DFT results

YBi3Ti3O12 in Pc
functional: r2SCAN
energy offset between the first and second valence bands: 0.00 eV

Ti9Nb4Al11 in Cmmm
functional: r2SCAN
formation energy per atom: -0.4 eV per atom

orthorhombic CuIr2Mg5 in Pbam
functional: r2SCAN
ε_2^inter(3 eV): 10
ε_2^inter(5 eV): 4.3

monoclinic Ca3Ni3As4O16 in P21/c
functional: HSE06
calculated lowest direct bandgap: 3.86 eV

rhombohedral CuTl3F6 in R-3m
functional: r2SCAN
electron eff. mass (ab plane): 5.8 m_0

trigonal In2Mg2S5 in P-3m1
functional: r²SCAN+rVV10
elastic tensor component C11: 96.6 GPa
elastic tensor component C12: 39.5 GPa
elastic tensor component C13: 18.8 GPa
elastic tensor component C33: 59.7 GPa
elastic tensor component C44: 12.4 GPa
elastic tensor component C14: 4.8 GPa

Zr4CN3 in R-3m
functional: r2SCAN
λ_dip (reflectance): 400 nm
reflectivity at the dip wavelength: 14 %

monoclinic AuYO3 in P21/m
functional: HSE06
calculated lowest direct bandgap: 2.75 eV
bandgap calculated with spin–orbit coupling (SOC): 2.77 eV
calculated smallest direct gap including spin–orbit coupling (SOC): 2.86 eV